Computed values

compound; space group; theory; volume [A^3/atom]
Br₂Ca₁₀Cl₂Cs₅F₂₁; C2, monoclinic; DFT (PBEsol); 18.2
Au₃V; P4/mmm, tetragonal; r²SCAN+rVV10; 16.6